RPBE gives diffusion of the pair of substitutional Ta and a vacancy on Si sites along the (211) twin boundary in C11b MoSi2 (remark: not checked against measurements; may be too low, as the bulk's cell is small) a segregation energy of the defect from the MoSi2 lattice interior (negative = trapped at the boundary) of -2.67 eV.

DFT-r2SCAN predicts that diffusion of the interstitial H along the coincidence interface of tetragonal MoSi2(110) with β-Si3N4(0001) (3:1 heterointerface supercell, azimuthal angle 29.9°, misfit strain of 3.1% and 2.8% accommodated in Si3N4) (remark: this method missed its lab check; an idealized interface; some host atoms leave their sites in the lowest form) has a segregation energy of the defect from the MoSi2 lattice interior (negative = trapped at the boundary) of -1.77 eV.

DFT-r2SCAN predicts that diffusion of the pair of substitutional S and a vacancy on Si sites along the coincidence interface of tetragonal MoSi2(110) with Ti-terminated TiN(111) (matched at 4:9 surface cells, rotated by 0.1°, TiN strained by 0.9% and 0.6%) (remark: this method missed its lab check; an idealized interface) has a segregation energy of the defect from the MoSi2 lattice interior (negative = trapped at the boundary) of -1.94 eV.